{"formula": "an O vacancy with added H near the interface of Hf0.5Zr0.5O2/SiO2 on Si(001)", "case": "0.1 Å into the amorphous SiO2 from interface 2, the first interface of SiO2 with Hf0.5Zr0.5O2", "xc": "HSE06", "remark": "one site in one model; not checked against measurements", "H binding energy (positive if bound) relative to interstitial H 2.1 Å into amorphous SiO2, Fermi level at the VBM of Si [eV]": 0.45, "binding energy of H referenced to interstitial H (2.1 Å into the amorphous SiO2), Fermi energy at mid-gap of Si, positive = bound [eV]": 1.04, "hydrogen binding energy relative to the interstitial 2.1 Å inside amorphous SiO2, with the Fermi level at the silicon conduction band minimum (positive if bound) [eV]": 0.79}